DFT results

Formula	Symmetry	Theory	Elastic Debye temperature [K]
TiVC2	P4/mmm, No. 123	r2SCAN meta-GGA	988.5